First-principles data

intermetallic KLi<sub>2</sub>Bi in No. 194; r²SCAN+rVV10; volume 29.5 Å³/atom
β-NaFeO2-type CdGeN<sub>2</sub>; r²SCAN; formation energy -0.09 eV/atom